Relaxed structures from a DFT study of interstitial O near the interface of amorphous HfO2 on amorphous Al2O3

They can include metastable forms and reference structures, such as a clean host or a free molecule. Learned potentials proposed many of the starting structures, and made any amorphous part.

A periodic cell (Al52Hf40O159, charge +1, net moment 1 μB), relaxed in r2SCAN:
251
Lattice="11 0 0 0 11 0 0 0 23.3476" pbc="T T T"
Al 3.348 7.112 0.018
O 0.771 4.481 0.146
Hf 0.088 6.525 0.218
Hf 1.208 9.47 0.345
O 2.427 0.143 0.523
Hf 4.685 2.262 0.471
O 9.682 3.069 0.519
O 3.788 5.395 0.532
O 7.174 7.238 0.616
Hf 8.167 1.849 0.82
Hf 4.545 9.946 0.941
O 10.11 8.2 1.14
Hf 8.129 8.908 1.072
O 1.76 7.576 1.202
O 4.467 7.736 1.342
O 8.594 10.979 1.454
O 7.516 4.943 1.573
O 0.987 1.899 1.675
Hf 5.421 5.757 1.817
O 6.343 9.763 1.761
O 4.423 1.098 2.035
O 5.061 3.722 2.035
O 10.246 5.644 2.033
Hf 0.096 3.734 2.136
O 0.875 9.843 2.349
O 3.433 9.852 2.586
Hf 2.311 0.631 2.734
O 7.069 1.747 2.67
O 1.7 4.375 2.994
Hf 3.027 7.888 3.061
Hf 10.794 8.185 3.117
O 8.492 9.006 3.138
Hf 8.482 5.254 3.322
Hf 7.401 10.84 3.306
O 4.053 6.158 3.412
O 9.55 3.462 3.525
O 6.67 6.458 3.458
Hf 5.242 2.556 3.699
O 1.329 7.039 3.71
O 3.41 1.774 4.119
O 9.486 6.938 4.179
O 7.063 3.982 4.32
O 1.198 0.785 4.419
O 8.917 0.501 4.487
Hf 2.538 5.097 4.599
Hf 7.521 7.952 4.7
O 6.377 9.753 4.697
O 4.452 4.088 4.828
O 3.273 8.536 4.902
O 10.854 9.057 4.936
Hf 8.382 2.471 5.033
O 6.403 1.608 5.232
Hf 10.711 0.013 5.461
O 1.756 3.47 5.519
Hf 5.828 5.541 5.459
O 7.82 6.027 5.692
O 5.81 7.571 5.802
Hf 2.515 1.561 6.042
Hf 4.656 9.268 6.019
O 4.15 0.234 6.069
O 10.209 1.984 6.135
O 1.367 6.079 6.107
Hf 10.528 7.193 6.128
O 10.106 5.106 6.186
O 8.622 8.641 6.181
O 3.901 6.147 6.354
O 1.367 10.993 6.808
O 8.114 3.182 6.881
O 4.207 2.722 7
Hf 0.707 4.218 7.109
Hf 5.672 1.189 7.189
O 3.384 5.053 7.187
O 6.231 5.014 7.394
O 0.897 8.223 7.382
O 9.895 10.598 7.425
O 7.726 0.811 7.539
Hf 8.427 5.103 7.474
Hf 7.937 9.82 7.586
O 5.888 10.114 7.665
O 1.551 2.434 7.821
Hf 2.501 7.004 7.798
O 9.52 6.975 7.862
O 3.682 8.74 7.852
Hf 9.437 1.808 8.063
O 10.072 3.802 8.409
Hf 0.634 9.972 8.41
O 3.834 0.877 8.599
O 1.249 5.531 8.584
Hf 4.862 4.199 8.66
O 5.934 2.435 8.853
O 10.969 0.847 9.377
O 4.131 6.019 9.414
O 8.372 9.246 9.383
Hf 4.255 9.98 9.427
O 8.362 5.476 9.523
Hf 2.167 1.745 9.628
O 3.136 3.62 9.63
O 2.126 10.423 9.748
Hf 9.433 7.343 9.879
O 8.82 2.203 9.981
O 2.242 7.407 10.006
O 5.742 8.514 10.035
O 10.977 8.718 9.953
O 5.861 0.006 10.351
Hf 2.126 5.287 10.37
Hf 9.557 4.055 10.517
O 0.792 3.754 10.558
Hf 5.605 1.949 10.825
O 5.612 4.046 10.755
O 10.53 6.047 11.019
Hf 4.495 7.234 10.975
Hf 7.222 9.63 11.065
O 3.71 1.573 11.21
Hf 10.155 0.861 11.303
O 3.626 9.085 11.277
Hf 1.507 8.952 11.417
O 8.355 7.884 11.491
O 1.267 1.451 11.595
O 8.216 0.295 11.768
O 8.225 4.455 12.04
O 6.121 6.53 12.047
O 10.138 2.715 12.115
Al 6.495 4.786 12.055
O 3.177 5.977 12.054
O 10.942 10.142 12.122
Al 0.849 3.175 12.242
Al 2.739 1.228 12.707
O 6.444 2.108 12.669
Al 10.728 6.287 12.783
O 1.089 7.479 12.849
Al 7.476 7.351 12.985
O 6.813 9.113 12.997
O 0.641 4.788 13.093
O 2.101 10.465 13.21
Al 8.095 1.355 13.328
O 2.233 2.916 13.362
O 4.235 0.647 13.612
O 9.052 6.347 13.563
O 9.795 0.751 13.686
Al 2.717 6.623 13.667
O 6.552 4.604 13.847
Al 0.31 10.693 13.888
Al 8.342 4.557 13.976
O 3.537 8.208 13.984
Al 5.598 1.57 14.167
O 8.605 2.825 14.298
Al 3.565 10.033 14.251
O 6.99 0.498 14.515
O 4.345 5.88 14.502
Al 1.51 4.093 14.683
O 6.738 7.309 14.742
Al 6.816 9.733 14.667
O 0.843 1.214 14.891
Al 10.194 2.128 14.922
Al 4.885 7.545 15.029
Al 5.363 4.62 15.132
O 1.917 5.847 15.089
O 10.809 9.642 15.219
O 10.817 3.818 15.338
O 5.161 9.511 15.296
O 5.199 2.809 15.382
O 8.209 9.186 15.611
O 8.404 5.205 15.794
O 3.059 10.823 15.767
Al 8.193 7.304 15.889
Al 2.176 1.351 16.04
O 2.391 3.206 15.992
O 9.968 7.077 16.206
O 9.63 1.213 16.327
Al 10.231 5.186 16.438
Al 9.31 10.413 16.357
Al 0.045 8.452 16.506
O 4.296 7.36 16.693
Al 2.258 6.256 16.827
O 5.837 4.895 16.879
Al 4.339 10.305 16.991
Al 5.494 2.399 17.152
O 1.612 7.92 17.157
O 5.291 0.728 17.334
Al 7.623 4.66 17.329
O 7.233 2.851 17.356
O 0.711 5.499 17.364
O 7.354 7.173 17.488
Al 8.494 1.653 17.568
O 10.331 9.686 17.639
O 8.003 10.973 17.613
O 2.483 1.551 17.747
Al 2.531 3.39 17.785
Al 5.609 7.627 17.82
O 9.572 4.375 17.936
O 3.185 5.181 17.913
O 5.52 9.343 18.033
O 2.961 10.066 18.197
O 4.404 3.168 18.418
Al 4.901 4.984 18.457
Al 2.12 8.655 18.689
Al 6.865 10.254 18.705
O 1.165 3.535 18.955
Al 0.149 5.034 19.034
O 9.109 2.058 19.139
O 7.606 5.128 19.073
Al 2.691 0.5 19.244
O 5.324 6.585 19.185
Al 10.689 10.372 19.236
Al 8.008 6.975 19.269
O 0.86 0.623 19.549
O 9.728 6.876 19.509
O 7.644 8.861 19.517
Al 8.806 3.842 19.591
O 0.681 8.985 19.676
O 1.117 6.238 19.977
O 3.059 7.909 19.954
O 6.704 0.426 20.107
Al 1.006 2.291 20.195
O 2.76 1.977 20.291
O 5.362 4.433 20.283
Al 3.987 3.198 20.381
O 9.453 10.795 20.397
Al 8.261 1.286 20.541
O 10.262 4.221 20.545
Al 0.011 7.551 20.45
O 3.788 10.627 20.546
Al 2.696 6.292 20.777
O 7.841 3.053 20.891
Al 5.74 6.086 20.984
O 7.282 6.974 21.017
O 2.987 4.513 21.122
Al 3.993 8.875 21.147
Al 7.26 8.717 21.227
Al 5.283 0.313 21.262
O 5.074 2.237 21.428
O 5.672 9.366 21.584
Al 6.376 3.489 21.664
O 4.337 6.949 21.721
O 0.481 2.395 21.906
Al 9.553 10.647 22.142
O 0.111 8.069 22.165
O 8.479 1.025 22.325
Al 10.385 3.85 22.343
O 6.392 5.1 22.437
O 1.968 6.324 22.443
O 8.426 9.304 22.43
O 9.473 5.524 22.722
O 3.149 8.93 22.806
Al 2.524 4.53 22.896
O 0.095 10.939 22.896
O 5.172 0.398 23.044
O 2.829 2.769 23.24
Al 1.346 1.521 23.273
O 6.604 2.729 23.333
Al 7.809 5.718 23.312

A periodic cell (Al52Hf40O159), relaxed in r2SCAN:
251
Lattice="11 0 0 0 11 0 0 0 23.3476" pbc="T T T"
Al 3.333 7.151 0.009
O 0.772 4.509 0.148
Hf 0.074 6.552 0.245
Hf 1.22 9.504 0.332
O 2.438 0.173 0.51
Hf 4.701 2.283 0.457
O 9.689 3.078 0.515
O 3.78 5.437 0.516
O 7.155 7.264 0.617
Hf 8.175 1.854 0.811
Hf 4.545 9.973 0.956
Hf 8.102 8.944 1.091
O 1.767 7.608 1.165
O 10.075 8.207 1.162
O 4.458 7.796 1.316
O 8.599 10.993 1.456
O 7.499 4.968 1.577
O 1.006 1.93 1.676
Hf 5.383 5.799 1.826
O 6.334 9.806 1.803
O 4.425 1.127 2.022
O 5.066 3.747 1.984
O 10.205 5.62 2.013
Hf 0.091 3.753 2.145
O 0.873 9.886 2.328
O 7.068 1.776 2.622
O 3.426 9.898 2.597
Hf 2.344 0.688 2.748
O 1.682 4.429 2.998
Hf 2.956 7.944 3.055
Hf 10.722 8.333 3.152
O 8.48 9.053 3.162
Hf 8.478 5.268 3.315
O 3.962 6.226 3.327
Hf 7.385 10.898 3.365
O 9.554 3.475 3.532
O 6.643 6.46 3.476
Hf 5.274 2.612 3.683
O 1.229 7.157 3.688
O 3.457 1.82 4.127
O 9.464 6.965 4.162
O 7.077 3.979 4.331
O 1.249 0.799 4.426
O 8.967 0.544 4.472
Hf 2.572 5.096 4.602
O 4.486 4.199 4.689
Hf 7.509 7.96 4.708
O 6.383 9.755 4.731
O 3.257 8.544 4.906
Hf 8.391 2.491 5.045
O 10.807 9.132 4.987
O 6.449 1.545 5.139
Hf 10.762 0.09 5.491
O 1.764 3.459 5.493
Hf 5.842 5.541 5.496
O 7.824 6.033 5.702
O 5.809 7.57 5.814
Hf 4.644 9.247 6.042
O 4.154 0.21 6.068
Hf 2.617 1.627 6.093
O 1.346 6.065 6.072
Hf 10.516 7.178 6.109
O 10.242 2.041 6.17
O 10.08 5.089 6.162
O 8.603 8.614 6.208
O 3.904 6.181 6.322
O 1.399 0.03 6.85
O 8.089 3.175 6.892
O 4.295 2.697 6.951
Hf 0.673 4.173 7.065
O 3.375 5.034 7.076
Hf 5.625 1.199 7.184
O 6.237 5.021 7.425
O 0.889 8.205 7.364
O 9.893 10.612 7.429
O 7.714 0.81 7.506
Hf 8.42 5.098 7.487
Hf 7.919 9.823 7.584
O 5.877 10.084 7.692
O 1.601 2.455 7.834
Hf 2.485 6.963 7.78
O 9.539 6.942 7.861
O 3.667 8.701 7.856
Hf 9.409 1.794 8.077
O 10.053 3.792 8.41
Hf 0.633 9.953 8.39
Hf 4.802 4.074 8.541
O 1.256 5.462 8.544
O 3.844 0.776 8.685
O 5.948 2.389 8.875
O 4.088 5.945 9.345
O 10.986 0.838 9.373
O 8.371 9.242 9.38
Hf 4.259 9.924 9.443
O 8.359 5.467 9.533
Hf 2.195 1.671 9.622
O 3.14 3.558 9.653
O 2.102 10.352 9.78
Hf 9.42 7.331 9.875
O 10.965 8.697 9.941
O 8.827 2.181 9.99
O 2.209 7.354 9.969
O 5.768 8.458 10.035
Hf 2.136 5.245 10.335
O 5.841 10.963 10.417
Hf 9.561 4.046 10.519
O 0.763 3.769 10.575
Hf 5.582 1.933 10.831
O 5.594 4.012 10.77
Hf 4.519 7.148 10.914
O 10.509 6.044 11.025
Hf 7.224 9.611 11.069
O 3.696 1.552 11.24
Hf 10.172 0.838 11.294
O 3.628 8.981 11.272
Hf 1.506 8.908 11.384
O 8.352 7.863 11.495
O 1.264 1.442 11.6
O 8.236 0.268 11.772
O 8.231 4.437 12.048
O 3.172 5.959 12.034
O 6.122 6.493 12.045
O 10.132 2.687 12.12
Al 6.495 4.747 12.05
O 10.954 10.118 12.119
Al 0.84 3.165 12.243
Al 2.73 1.218 12.723
O 6.456 2.086 12.669
Al 10.72 6.273 12.783
O 1.088 7.454 12.852
Al 7.466 7.328 12.981
O 6.814 9.091 13.004
O 0.612 4.768 13.112
O 2.109 10.457 13.216
Al 8.107 1.337 13.32
O 2.223 2.912 13.367
O 4.235 0.643 13.633
O 9.044 6.337 13.573
Al 2.712 6.617 13.648
O 9.8 0.727 13.698
O 6.556 4.582 13.85
Al 0.318 10.672 13.881
Al 8.345 4.54 13.973
O 3.521 8.199 14.009
Al 5.61 1.558 14.167
O 8.612 2.808 14.302
Al 3.564 10.023 14.257
O 6.999 0.484 14.518
O 4.346 5.866 14.495
Al 1.506 4.087 14.682
O 6.732 7.29 14.746
Al 6.817 9.721 14.666
O 0.852 1.2 14.89
Al 10.201 2.111 14.921
Al 4.88 7.53 15.025
Al 5.364 4.608 15.128
O 1.921 5.838 15.083
O 10.813 9.63 15.219
O 5.165 9.502 15.301
O 5.207 2.796 15.387
O 10.821 3.799 15.356
O 8.211 9.173 15.611
O 8.407 5.192 15.796
O 3.062 10.816 15.776
Al 8.194 7.29 15.879
Al 2.181 1.346 16.039
O 2.396 3.201 15.991
O 9.968 7.067 16.207
O 9.643 1.204 16.333
Al 10.234 5.175 16.437
Al 9.313 10.405 16.351
Al 0.044 8.442 16.506
O 4.293 7.346 16.691
Al 2.265 6.254 16.818
O 5.838 4.887 16.878
Al 4.339 10.302 16.996
Al 5.499 2.393 17.157
O 1.614 7.917 17.154
O 5.295 0.721 17.349
Al 7.623 4.656 17.33
O 7.239 2.845 17.363
O 0.715 5.498 17.359
O 7.354 7.17 17.482
Al 8.505 1.648 17.567
O 10.332 9.681 17.638
O 8.004 10.97 17.604
O 2.482 1.551 17.748
Al 2.531 3.389 17.783
Al 5.61 7.622 17.812
O 9.578 4.374 17.938
O 3.186 5.177 17.909
O 5.517 9.336 18.033
O 2.955 10.069 18.198
O 4.405 3.166 18.416
Al 4.9 4.981 18.455
Al 2.115 8.655 18.684
Al 6.861 10.257 18.697
O 1.164 3.539 18.953
Al 0.152 5.043 19.033
O 9.128 2.053 19.136
O 7.611 5.13 19.069
Al 2.692 0.505 19.246
O 5.323 6.584 19.177
Al 10.69 10.372 19.235
Al 8.011 6.98 19.264
O 9.732 6.88 19.504
O 7.652 8.869 19.507
O 0.859 0.627 19.551
Al 8.813 3.843 19.587
O 0.681 8.987 19.678
O 3.065 7.919 19.941
O 1.12 6.251 19.966
O 6.708 0.434 20.095
Al 1.004 2.298 20.198
O 2.756 1.986 20.29
O 5.36 4.439 20.276
Al 3.984 3.207 20.385
O 9.453 10.787 20.395
Al 8.267 1.286 20.535
O 10.263 4.232 20.546
Al 0.009 7.555 20.459
O 3.796 10.643 20.534
Al 2.698 6.307 20.772
O 7.836 3.05 20.866
Al 5.739 6.096 20.979
O 7.28 6.987 21.003
O 2.987 4.529 21.115
Al 3.997 8.889 21.134
Al 7.265 8.727 21.219
Al 5.292 0.32 21.258
O 5.075 2.245 21.42
O 5.677 9.379 21.556
Al 6.384 3.499 21.652
O 4.338 6.967 21.711
O 0.49 2.418 21.908
Al 9.553 10.646 22.143
O 0.086 8.086 22.17
O 8.486 1.03 22.312
Al 10.389 3.876 22.35
O 6.403 5.111 22.418
O 1.958 6.348 22.426
O 8.411 9.317 22.439
O 9.465 5.545 22.721
O 3.143 8.963 22.777
Al 2.522 4.561 22.893
O 0.095 10.958 22.885
O 5.194 0.403 23.039
O 2.841 2.802 23.233
Al 1.363 1.555 23.276
O 6.621 2.739 23.309
Al 7.799 5.738 23.323

A periodic cell (Al52Hf40O159, charge +1, net moment 1 μB), relaxed in r2SCAN:
251
Lattice="11 0 0 0 11 0 0 0 23.3476" pbc="T T T"
Al 3.309 7.147 0.013
O 0.755 4.509 0.131
Hf 0.062 6.548 0.189
Hf 4.719 2.322 0.441
Hf 1.18 9.469 0.355
O 9.67 3.085 0.502
O 3.771 5.436 0.518
O 2.41 0.15 0.572
O 7.111 7.255 0.646
Hf 8.181 1.817 0.78
Hf 4.527 10 0.956
O 10.105 8.268 1.109
Hf 8.081 8.951 1.093
O 1.747 7.549 1.16
O 4.407 7.835 1.335
O 8.621 10.967 1.47
O 7.505 4.979 1.596
O 0.976 1.934 1.675
Hf 5.376 5.824 1.824
O 6.327 9.841 1.769
O 4.407 1.184 2.016
O 5.101 3.762 1.983
O 10.246 5.739 2.042
Hf 0.049 3.779 2.107
O 0.988 9.689 2.408
O 7.018 1.735 2.518
Hf 2.374 0.737 2.733
O 3.51 9.971 2.681
O 1.63 4.362 3.011
Hf 2.89 8.051 3.034
Hf 10.672 8.106 3.096
O 8.432 8.961 3.155
O 3.878 6.278 3.285
Hf 8.378 5.225 3.373
Hf 7.375 10.893 3.372
O 9.533 3.478 3.517
O 6.556 6.415 3.51
Hf 5.339 2.586 3.656
O 1.26 7.033 3.709
O 3.462 1.876 4.125
O 9.397 6.897 4.221
O 7.048 3.877 4.325
O 9.05 0.51 4.384
O 1.242 0.823 4.415
O 4.421 4.37 4.428
Hf 2.45 5.278 4.528
Hf 7.422 7.898 4.722
O 6.295 9.672 4.651
O 3.199 8.52 4.949
O 10.797 9.035 4.913
O 6.61 1.325 4.952
Hf 8.438 2.439 5.022
Hf 10.745 10.983 5.434
O 1.869 3.569 5.544
Hf 5.681 5.526 5.726
O 7.713 5.978 5.737
O 5.737 7.571 5.911
Hf 2.488 1.594 5.99
Hf 4.637 9.308 5.973
O 4.16 0.343 6.072
O 5.265 3.157 6.112
O 1.303 6.107 6.091
Hf 10.488 7.207 6.122
O 10.271 1.998 6.152
O 10.069 5.102 6.162
O 8.554 8.614 6.188
O 3.791 5.847 6.508
O 1.393 10.986 6.785
O 8.11 3.169 6.867
O 4.173 2.955 7.046
Hf 0.672 4.181 7.047
Hf 5.644 1.248 7.214
O 0.883 8.233 7.347
O 9.888 10.593 7.382
O 7.708 0.82 7.52
Hf 8.431 5.093 7.5
O 6.299 5.127 7.647
Hf 7.918 9.821 7.582
O 5.874 10.14 7.629
Hf 2.54 7.006 7.659
O 1.635 2.425 7.8
O 3.692 8.737 7.819
O 9.53 6.956 7.87
Hf 9.429 1.793 8.061
O 10.088 3.788 8.406
O 1.514 5.387 8.434
Hf 0.643 9.972 8.385
O 3.929 0.836 8.645
Hf 4.962 4.212 8.847
O 5.978 2.421 8.899
O 10.976 0.836 9.349
O 4.139 6.012 9.404
O 8.392 9.241 9.371
Hf 4.285 9.947 9.397
Hf 2.254 1.719 9.603
O 8.414 5.469 9.56
O 3.192 3.598 9.673
O 2.149 10.401 9.722
Hf 9.454 7.341 9.88
O 10.981 8.734 9.935
O 8.84 2.2 9.982
O 2.195 7.377 9.955
O 5.793 8.485 10.022
Hf 2.141 5.314 10.344
O 5.896 10.961 10.367
O 0.805 3.784 10.536
Hf 9.601 4.043 10.52
O 5.667 4.026 10.806
Hf 5.67 1.878 10.859
O 10.599 6.06 10.992
Hf 4.552 7.217 10.971
Hf 7.267 9.612 11.069
O 3.774 1.552 11.223
O 3.647 9.036 11.244
Hf 10.198 0.85 11.288
Hf 1.53 8.929 11.373
O 1.325 1.457 11.55
O 8.404 7.879 11.503
O 8.249 0.292 11.76
O 3.218 5.974 12.031
O 6.174 6.516 12.049
O 10.193 2.695 12.108
O 8.284 4.441 12.059
Al 6.559 4.776 12.092
O 10.987 10.142 12.108
Al 0.901 3.175 12.212
Al 2.779 1.221 12.701
O 6.49 2.105 12.693
Al 10.773 6.284 12.768
O 1.13 7.477 12.834
Al 7.524 7.345 12.997
O 6.85 9.104 13
O 0.684 4.784 13.073
O 2.142 10.471 13.199
Al 8.138 1.341 13.335
O 2.266 2.906 13.349
O 4.282 0.641 13.612
O 9.102 6.341 13.559
Al 2.754 6.622 13.648
O 9.831 0.736 13.682
O 6.607 4.602 13.87
Al 0.351 10.685 13.879
Al 8.401 4.549 13.993
O 3.576 8.205 13.967
Al 5.638 1.561 14.187
Al 3.6 10.03 14.244
O 8.648 2.813 14.299
O 7.031 0.487 14.523
O 4.387 5.875 14.483
Al 1.542 4.094 14.668
O 6.776 7.306 14.743
Al 6.846 9.724 14.671
O 0.878 1.211 14.883
Al 10.236 2.121 14.915
Al 4.918 7.541 15.02
Al 5.397 4.619 15.135
O 1.957 5.847 15.072
O 10.843 9.636 15.205
O 10.846 3.824 15.321
O 5.191 9.504 15.29
O 5.231 2.809 15.386
O 8.242 9.183 15.613
O 8.441 5.204 15.797
O 3.091 10.827 15.757
Al 8.222 7.31 15.901
Al 2.208 1.355 16.032
O 2.419 3.208 15.98
O 9.996 7.079 16.206
O 9.667 1.213 16.324
Al 10.264 5.189 16.431
Al 9.339 10.415 16.351
Al 0.074 8.453 16.497
O 4.316 7.349 16.679
Al 2.297 6.261 16.812
O 5.866 4.896 16.879
Al 4.359 10.315 16.989
O 1.643 7.924 17.142
Al 5.525 2.404 17.158
O 5.326 0.73 17.324
Al 7.652 4.665 17.329
O 0.748 5.498 17.344
O 7.267 2.854 17.355
O 7.368 7.177 17.486
Al 8.529 1.655 17.562
O 10.362 9.69 17.626
O 8.031 10.976 17.607
O 2.511 1.558 17.738
Al 2.555 3.396 17.775
Al 5.623 7.632 17.814
O 9.608 4.382 17.933
O 3.214 5.181 17.903
O 5.533 9.348 18.018
O 2.976 10.08 18.185
O 4.43 3.171 18.414
Al 4.927 4.988 18.456
Al 2.142 8.664 18.674
Al 6.875 10.264 18.691
O 1.188 3.539 18.945
Al 0.179 5.038 19.017
O 9.148 2.057 19.133
O 7.633 5.131 19.068
Al 2.705 0.512 19.24
O 5.339 6.594 19.18
Al 10.713 10.379 19.223
Al 8.011 6.984 19.274
O 0.875 0.636 19.54
O 9.732 6.902 19.499
O 7.636 8.869 19.513
Al 8.837 3.847 19.582
O 0.708 8.997 19.662
O 1.133 6.26 19.942
O 3.083 7.923 19.935
O 6.715 0.437 20.091
Al 1.02 2.302 20.195
O 2.772 1.992 20.286
O 5.379 4.449 20.271
Al 4 3.213 20.375
Al 0.023 7.566 20.428
O 9.471 10.778 20.383
Al 8.283 1.28 20.524
O 10.287 4.242 20.538
O 3.797 10.647 20.533
Al 2.705 6.31 20.759
O 7.871 3.054 20.873
Al 5.733 6.104 20.991
O 7.278 6.986 21.017
O 3.002 4.532 21.109
Al 3.987 8.897 21.147
Al 7.25 8.729 21.223
Al 5.293 0.329 21.255
O 5.093 2.256 21.409
Al 6.406 3.506 21.636
O 5.667 9.389 21.582
O 4.333 6.979 21.723
O 0.486 2.406 21.904
O 0.091 8.093 22.141
Al 9.562 10.614 22.128
O 8.487 0.996 22.297
Al 10.377 3.862 22.331
O 6.388 5.111 22.43
O 1.95 6.338 22.406
O 8.409 9.298 22.435
O 9.443 5.537 22.722
O 3.102 8.965 22.783
Al 2.517 4.556 22.883
O 0.09 10.95 22.905
O 5.158 0.428 23.037
O 2.836 2.793 23.233
Al 1.347 1.54 23.282
O 6.644 2.743 23.286
Al 7.782 5.742 23.331
